With PW6B95-D3(BJ)//ωB97X-D3(BJ), we obtain for the reaction of Zr(OH)2Cl2 with H2O to form Zr(OH)3Cl and HCl in the gas phase (remark: the same calculation in ωB97M-V missed its lab check on activation energies; the saddle lies below the separated products) an activation enthalpy at 298 K (from separated reactants, singlet path) of 23.1 kJ/mol.